[r2SCAN] GaAs (F-43m), C on As's site at the Ga core of the 90° Shockley partial, Burgers vector 1/6⟨112⟩, line along ⟨110⟩, glide plane (111), core structure: glide set, with the double-period reconstruction, one defect per 16.0 Å of line: nearest-neighbor distance of C in bulk, q = -1 = 2.04 angstrom, Löwdin charge of C in the bulk, charge state -1 = -0.75 e